Calculated properties

CdSiAsP [I2_12_12_1] | MACE-MPA-0 (machine-learned potential) | V/N: 23.2 Å³/atom
Nb5Ru [P4/mmm], +0.8% uniaxial strain along [100] | DFT (PBEsol) | V/N: 16.8 Å³/atom
ZrNi2Al [P6_3/mmc] | MACE-MPA-0 (machine-learned potential) | V/N: 14.7 Å³/atom
Al2AsSb [P-4m2], -0.5% uniaxial strain along [110] | GAM | V/N: 27.3 Å³/atom
BeZnSeTe [Pmm2], +1.2% uniaxial strain along [001] | DFT (r2SCAN) | V/N: 22.8 Å³/atom
ZrPb2S5Se [P3m1] | r²SCAN+D3(BJ) | V/N: 24.5 Å³/atom
Be2Zn4S2TeSe3 [C2] | DFT (r2SCAN) | V/N: 20.6 Å³/atom
Mg2ZnAs2 [P3m1] | PET-MAD-S 1.6 (machine-learned potential) | V/N: 20.1 Å³/atom